- Bi at the Σ13 (431)[-111] symmetric tilt grain boundary in bcc Mo, substituting on the most open Mo site, one solute atom per 1.01 nm²: r²SCAN (remark: this method missed its lab check) segregation energy relative to a substitutional site in bulk Mo (negative = favorable segregation) -1.34 eV